Simulation summary

Crystal  Symmetry  Functional  Remark  ΔE$_{f}$ [eV/atom]
Al$_{3}$PBi$_{2}$  P3m1  r²SCAN+D3(BJ)-ATM  -  -0.11
CrTaSiC$_{3}$  P3m1  DFT (PBEsol)  -  0.19
Bi$_{3}$In$_{4}$SbS$_{4}$  P1  r²SCAN+D3(BJ)  -  -0.47
InSc$_{3}$B$_{4}$  Pmmm  hybrid DFT (HSE06)  -  -0.73
TiFe3Al2  P4/mmm  PET-OMat-S (machine-learned potential)  -  -0.37
SrHOBr  P6$_{3}$mc  MS2  doubtful: it includes the strain energy of another functional's geometry  -2.12
Al$_{2}$RuTi  P4/mmm  MS2  doubtful: it includes the strain energy of another functional's geometry  -0.53
Pt$_{2}$TaMg  P4/mmm  DFT (r2SCAN)  -  -0.80
NbTi$_{5}$CN$_{5}$  P3m1  SevenNet-0 (machine-learned potential)  -  -1.53
CdSi  Cmcm  vdW-DF-cx  -  0.27
MgZrIrCu  F-43m  DFT (PBEsol)  -  -0.44
GaInSc$_{3}$N$_{5}$  R3m  DFT (PBEsol)  -  -1.20
Cd$_{2}$Pt  Cmcm  hybrid DFT (HSE06)  doubtful: it includes the strain energy of another functional's geometry  -0.33
CoCaPH  R-3m  AM05  doubtful: it includes the strain energy of another functional's geometry  -0.61
K3YNb2O8  P-3m1  MACE-MPA-0 (machine-learned potential)  -  -2.72
AgLuSSe  R-3m  DFT (LDA)  -  -1.21
HgZnC4N4S4  I-4  optB88-vdW  doubtful: it relaxed to a cell whose proportions differ from the given one's by over 8%  0.00
ordered ZnS$_{0.6}$Se$_{0.4}$  C2  r²SCAN+SOC  doubtful: it includes the strain energy of another functional's geometry  -0.93
Cu$_{6}$YSb  P4/mmm  hybrid DFT (HSE06)  -  0.03
Mg2Zn3Se4Te  R3m  vdW-DF-cx  doubtful: it includes the strain energy of another functional's geometry  -0.77
In$_{2}$Na$_{2}$S$_{3}$Te  C2  DFT (LDA)  -  -0.83
Al$_{3}$Zn$_{3}$Sb$_{2}$AsSe$_{3}$  Cm  PET-MAD-S 1.6 (machine-learned potential)  -  -0.59
Hg5SeTe4  Imm2  PBEsol+D3(BJ)  -  -0.03
Sc$_{2}$KF$_{7}$  Cmmm  DFT (r2SCAN)  -  -4.07